Computed values

MACE-MPA-0 (machine-learned potential) run on LiNb2O5 (space group No. 63) finished: volume per atom = 13.1 A^3/atom
PBE run on ZrTiSi2 (space group Pmn21), +1.2% biaxial strain in the (001) plane finished: volume per atom = 16.6 A^3/atom
vdW-DF-cx run on CaSnO2Se (space group No. 38), under an applied pressure of 10 GPa finished: volume per atom = 16.3 A^3/atom
PBE+D3(BJ) run on InGa3O6 (space group Cm) finished: volume per atom = 11.8 A^3/atom
PET-OMat-S (machine-learned potential) run on TaOS (space group No. 31), under an applied pressure of 6 GPa finished: volume per atom = 15.0 A^3/atom
PBEsol run on MgNiF4 (space group No. 65) finished: volume per atom = 10.9 A^3/atom
PET-MAD-S 1.6 (machine-learned potential) run on B2NAs (space group R3m) finished: volume per atom = 9.8 A^3/atom
PBE+D3(BJ) run on HfTiBr5Cl3 (space group No. 1), -1.5% isotropic strain within the (001) plane finished: volume per atom = 28.6 A^3/atom
SevenNet-0 (machine-learned potential) run on TaSiC2 (space group No. 156), P3m1-ordered, unlike-pair fraction 25% finished: volume per atom = 12.3 A^3/atom
PBEsol run on Sc2InAlN4 (space group No. 65) finished: volume per atom = 10.8 A^3/atom
PBE run on MnSnBi (space group No. 69), -1.5% isotropic strain within the (010) plane finished: volume per atom = 22.2 A^3/atom
PBEsol run on MgCdO2 (space group No. 156) finished: volume per atom = 14.0 A^3/atom